We ran RPBE on a single Mg adatom at a close-packed step of Al(100) (remark: the same calculation in r2SCAN+rVV10 missed its lab check on metal adatoms) and found that its energy change on adsorbing a free atom at the step's foot (negative if bound) is -1.258 eV. When a single W adatom at a B step (with a triangular microfacet) of Os(0001) is calculated with GGA-PBEsol (remark: the same calculation in r2SCAN+rVV10 missed its lab check on metal adatoms), the energy change on adsorbing a free atom at the step's foot (negative if bound) is -8.394 eV. When a single Nb adatom at a close-packed step of Au(100) is calculated with r2SCAN+rVV10 (remark: this method missed its lab check on metal adatoms; a lower site may have been missed; the adatom is metastable, as it's lower once it enters or rearranges the surface), the energy change on adsorbing a free atom at the step's foot (negative if bound) is -4.826 eV.